Calculated properties

- monoclinic HfO₂(1̄11) chlorinated to 2.3 terminal and 6.9 bridging Cl per nm², O atom (bonded to H and C, and to Hf of the surface; donating an H bond to Cl) of intact adsorbed MeOH, surface coverage 0.76 nm⁻²: HSE06 ΔSCF on r²SCAN+rVV10 geometries (remark: its lab check passed, but had no case like this) O 1s BE (vs. E_vac of the adsorbate-free surface, one-point calibration to experiment) 538.95 eV, ΔEB(O 1s) relative to the substrate line 1.91 eV
- α-cristobalite SiO₂ (101) with a trimethylsiloxy grafting density of 2.4 nm⁻² and a surface OH density of 2.4 nm⁻², O atom (in a molecule with no bond to the surface; bonded to C; accepting an H bond from O) of intact adsorbed benzaldehyde, surface coverage 0.61 nm⁻²: PBEsol ΔSCF on r²SCAN+rVV10 geometries (remark: its lab check passed, but had no case like this; one of several forms of this termination; at best metastable, as a reacted form is lower) O 1s BE (vs. E_vac of the adsorbate-free surface, one-point calibration to experiment) 537.16 eV, ΔEB(O 1s) relative to the substrate line -0.06 eV
- hydroxyl-terminated wurtzite ZnO(0001) with bridging OH at a surface density of 5.6 nm⁻², surface O atom (bonded to H and Zn, and to Ta of the adsorbate; donating an H bond to O; 0.4 Å above the adsorbate-free surface's top heavy atom) beside the adsorbed product of the step O-H* + Ta(NMe2)5 → O-Ta(NMe2)4* + HNMe2, surface coverage 0.92 nm⁻²: HSE06 ΔSCF on r²SCAN+rVV10 geometries (remark: its lab check passed, but had no case like this; the slab has an unscreened polarization field; the slab's own field lowers the top's lines by roughly 0.2 eV against the substrate's; the product may have lower forms) O 1s BE (vs. E_vac of the adsorbate-free surface, one-point calibration to experiment) 533.79 eV, ΔEB(O 1s) relative to the substrate line 0.67 eV